Calculated properties

1. aluminum selenide AlSe in Fm-3m: hybrid DFT (HSE06) energy of formation -0.5 eV/atom
2. C$_{4}$Ge$_{3}$Si$_{3}$ in R3m, under 4 GPa: r2SCAN+rVV10 volume 13 Å³/atom
3. FeMn$_{2}$Pt$_{3}$ intermetallic in P3m1: DFT-PBEsol (remark: not the ground state) energy of formation 0.0 eV/atom
4. C$_{6}$H$_{2}$B$_{2}$Cl$_{2}$O$_{4}$ in P-1, under 2 GPa: DD-RSH-CAM calculated band gap 5.9 eV
5. Ru2Ir9Co in P4/mmm, -1% biaxial strain in the (100) plane: DFT-PBEsol (remark: doubtful) largest spin moment on one atom 0.460 μB
6. S$_{2}$Se$_{4}$Te$_{4}$V$_{5}$ in P3m1, constrained to the Sn$_{5}$S$_{2}$Se$_{4}$Te$_{4}$ lattice: PBEsol+DMFT largest lasting moment of a d shell in the paramagnet 1.868 μB, largest instantaneous moment of a d shell 2.364 μB, mass enhancement of the quasiparticles 2.846
7. potassium cadmium fluoride KCd$_{2}$F$_{5}$ in Immm: DFT (r2SCAN) volume 15 Å³/atom
8. Lu3Ru2Pt in P4/mmm: DFT-PBEsol calculated band gap 0.0 eV